Computed values

* N occupying the oxygen site in a-InGaZnO4 cooled from the melt at 3 K/ps, host O site with Zn/Ga/In/In neighbours originally at 1.96/2.02/2.19/2.26 Å: HSE06 (remark: a learned potential made the glass; not checked against measurements, and a related check on crystals missed; a single hole may be bound too weakly; one site in one model) correlation energy U -0.45 eV
* O vacancy near where SiO2 meets the (11-20) face of 4H-SiC, distance to interface 1 = 0.6 Å, in a-SiO2, Si coordination number 2: HSE06 (remark: one site in one model; this method missed its lab check) effective correlation energy U for defect charge q = +1 0.13 eV
* N_O defect in a-In-Ga-Zn-O with a cation ratio of In:Ga:Zn = 3:1:1, O site originally coordinated by Zn (1.91 Å) and two In (2.02 and 2.03 Å): r2SCAN (remark: a learned potential made the glass; not checked against measurements, and a related check on crystals missed; a single hole may be bound too weakly; one site in one model) correlation energy U 0.14 eV
* interstitial-type O defect near the boundary of non-crystalline Al2O3 on non-crystalline InGaZnO4, d = 2.3 Å from interface 1 into a-InGaZnO4, bonding: 2 O (q = +2), 2 Ga + 1 Zn (q = -2): r2SCAN (remark: one site in one model; includes a wider rearrangement of the stack; the defect moves or rebonds away from this site; the same calculation in HSE06 missed its lab check) effective correlation energy U for defect charge q = +1 -0.20 eV
* peroxide defect formed by hole self-trapping (charge state +2) in amorphous In-Ga-Zn-O (In:Ga:Zn = 2:1:1), within a few Å of an O atom contributing to the VBM, initially fourfold coordinated by Zn (1.92, 1.98, 2.09 Å) and In (2.13 Å): r2SCAN (remark: a learned potential made the glass; not checked against measurements, and a related check on crystals missed; a single hole may be bound too weakly; one site in one model; the holes would rather be in the valence band) correlation energy U -0.26 eV
* interstitial H near the interface of Hf0.5Zr0.5O2/SiO2 on Si(001), upper (001) Si/SiO2 face, interface 1, 6.5 Å into Si, bonded to 2 Si (charge +1) or 1 Si (charge -1): HSE06 (remark: one site in one model; its depth differs with its charge; this method missed its lab check) effective correlation energy U for defect charge q = 0 -0.23 eV
* substitutional nitrogen impurity (N_O) in an amorphous oxide of In and Ga in the atomic ratio 1:1, avg. over sites: DD-PBE0 (remark: a learned potential made the glass; not checked against measurements, and a related check on crystals missed; a single hole may be bound too weakly) correlation energy U -0.18 eV
* interstitial-type H defect near the boundary of non-crystalline Al2O3 on non-crystalline InGaZn4O7, on the a-InGaZn4O7 side, 1.2 Å from interface 1, bonds: 1 O at charge +1, 1 In at charge -1: TASK (remark: one site in one model; its depth differs with its charge; the same calculation in HSE06 missed its lab check) effective correlation energy U for defect charge q = 0 -3.62 eV
* interstitial O2 molecule in a-InZnO with In:Zn = 1:1, at a site beside a void where it rests at charge 0 as a triplet O2 molecule, with O bonded to In at 2.39 Å, and O bonded to In at 2.64 Å: r2SCAN (remark: a learned potential made the glass; not checked against measurements, and a related check on crystals missed; one site in one model) correlation energy U 0.29 eV
* interstitial O in amorphous In-Zn oxide (In:Zn = 2:1), at a site where it rests at charge 0 as a peroxide ion, with O bonded to In at 2.26 Å, In at 2.31 Å, In at 2.34 Å, and O bonded to In at 2.22 Å, In at 2.33 Å, Zn at 2.47 Å: HISS (remark: a learned potential made the glass; not checked against measurements, and a related check on crystals missed; a single hole may be bound too weakly; one site in one model) correlation energy U -1.14 eV
* interstitial O in amorphous In-Ga-Zn-O with an In:Ga:Zn atomic ratio of 1:1:4, at a site where it rests at charge 0 as a peroxide ion, with O bonded to Zn at 1.94 Å, Zn at 1.94 Å, In at 2.54 Å, and O bonded to In at 2.12 Å, Zn at 2.21 Å: HSE06 (relaxed in HSE06) (remark: a learned potential made the glass; not checked against measurements, and a related check on crystals missed; one site in one model; a lower form of another sort isn't counted) correlation energy U -1.04 eV
* interstitial O in amorphous In-Ga oxide (In:Ga = 3:1), at a site where it rests at charge 0 as a peroxide ion, with O bonded to In at 2.12 Å, In at 2.13 Å, In at 2.63 Å, and O bonded to In at 2.16 Å, In at 2.41 Å, In at 2.54 Å: r2SCAN (remark: a learned potential made the glass; not checked against measurements, and a related check on crystals missed; a single hole may be bound too weakly; one site in one model) correlation energy U -0.71 eV
* near-interface Si dangling-bond defect (two Ge neighbors, one Si neighbor) in HfO2/SiO2/strained Si0.75Ge0.25(001) (lattice-matched in plane to Si), in Si0.75Ge0.25, 0.6 Å from interface 4 (lower (001) face of Si0.75Ge0.25, against SiO2): TASK (remark: one site in one model; the same calculation in HSE06 failed its lab check on Si and SiC) effective correlation energy U for defect charge q = 0 0.87 eV
* Ga vacancy near the interface of Al2O3 on GaN(0001), depth 3.4 Å in GaN, interface 1 = Ga-polar (0001) GaN meeting Al2O3, 4 N nearest neighbours: TASK (remark: one site in one model; not converged with the cell's size; the same calculation in HSE06 missed its lab check) effective correlation energy U for defect charge q = -2 -0.17 eV
* V_N near the Si3N4/Si(111) interface, distance to interface 2 = 2.9 Å, in a-Si3N4, Si coordination number 3: HSE06 (remark: one site in one model; includes a wider rearrangement of the stack; this method missed its lab check) effective correlation energy U for defect charge q = 0 -2.17 eV
* interstitial O in amorphous In-Ga-Zn-O with an In:Ga:Zn atomic ratio of 2:1:3, at a site where it rests at charge 0 as a peroxide ion, with O bonded to In at 2.15 Å, In at 2.27 Å, and O bonded to Zn at 1.93 Å, Zn at 2.07 Å: HSE06 (relaxed in HSE06) (remark: a learned potential made the glass; not checked against measurements, and a related check on crystals missed; one site in one model) correlation energy U -0.76 eV
* an O vacancy near the interface of SiO2 on Si3N4, 1.5 Å into the amorphous SiO2 from interface 1, at a site bonded to 2 Si: HSE06 (remark: one site in one model; includes a wider rearrangement of the stack; the carrier is trapped on other atoms nearby; not converged with the cell's size; this method missed its lab check) effective correlation energy U for defect charge q = +1 -2.08 eV
* an O vacancy near the interface of amorphous HfO2 on monolayer WSe2, 3.5 Å into the amorphous HfO2 from interface 2, at a site bonded to 4 Hf: HSE06+D3(BJ) (remark: one site in one model; not converged with the cell's size; a lower structure may be missing; this method missed its lab check) effective correlation energy U for defect charge q = +1 -0.74 eV
* interstitial O in amorphous In-Ga-Zn-O with an In:Ga:Zn atomic ratio of 5:1:3, settles as a peroxide anion when the defect charge is 0, O coordination 1.87 Å (Ga) and 2.20 Å (In), partner O coordination 1.98 and 2.07 Å (both Zn): HISS (remark: a learned potential made the glass; not checked against measurements, and a related check on crystals missed; a single hole may be bound too weakly; one site in one model) correlation energy U -0.74 eV
* N_O defect in a-In-Ga-Zn-O with a cation ratio of In:Ga:Zn = 1:3:2, O site with bonds of 1.79 Å to Ga, 1.94 and 2.10 Å to Zn and 2.41 Å to In before substitution: r2SCAN (remark: a learned potential made the glass; not checked against measurements, and a related check on crystals missed; a single hole may be bound too weakly; one site in one model; includes a lasting rearrangement of the glass) correlation energy U 0.11 eV
* Si dangling bond (backed by three O) near the interface of SiO2 on Si(001) under 1.5% biaxial compression, z = 3.3 Å into amorphous SiO2, with z = 0 at interface 2: HISS (remark: one site in one model; the same calculation in HSE06 missed its lab check) effective correlation energy U for defect charge q = 0 1.61 eV
* interstitial O in amorphous In-Ga-Zn-O with an In:Ga:Zn atomic ratio of 1:4:1, at a site where it rests at charge 0 as a peroxide ion, with O bonded to Ga at 2.06 Å, In at 2.26 Å, Zn at 2.29 Å, and O bonded to Ga at 1.97 Å, In at 2.17 Å: DD-PBE0 (remark: a learned potential made the glass; not checked against measurements, and a related check on crystals missed; a single hole may be bound too weakly; one site in one model) correlation energy U -1.46 eV
* peroxide defect formed by hole self-trapping (charge state +2) in amorphous In-Ga-Zn-O (In:Ga:Zn = 3:1:2), localized within a few Å of a VBM O site, initially with d(O–Ga) = 1.97 Å and d(O–Zn) = 1.97, 2.01, 2.03 Å: HSE06 (remark: a learned potential made the glass; not checked against measurements, and a related check on crystals missed; a single hole may be bound too weakly; one site in one model) correlation energy U -0.59 eV
* As on Ga's site near the interface of Al2O3 on As-terminated In0.5Ga0.5As(001), 8.4 Å into the In0.5Ga0.5As from interface 2, the lower As-terminated (001) face of In0.5Ga0.5As against Al2O3, at a site bonded to 4 As: r2SCAN (remark: one site in one model; the same calculation in HSE06 missed its lab check) effective correlation energy U for defect charge q = +1 0.29 eV